With transition-state theory on r2SCAN+rVV10 (no better than guessing on published processes), we obtain for the initial uptake of tricarbonyl(trimethylenemethane)ruthenium after the inhibitor acetic acid (100 Pa; a layer with a one-molecule gap in each cell wherever it stays) on OH-terminated amorphous MoO$_3$ (4.1 groups/nm², a model for natively oxidized Mo) relative to OH-terminated amorphous SiO$_2$ (4.1 groups/nm²) (precursor at 10 Pa) (remark: this method missed its lab check on sticking probabilities; first steps on ideal surfaces, not a film's selectivity; one patch of a glass that a learned potential made; the limits are for a further step that takes 1 s or no time; the reference surface relaxed to a lower form; the slab has a lower form; this approach missed its lab check on selectivity; uptake on oxidised Mo is rough) a lower limit of log10 of the uptake rate on oxidised Mo over that on SiO2 (250 °C) of 0.8 and a upper limit of log10 of the uptake rate on oxidised Mo over that on SiO2 (250 °C) of 6.2.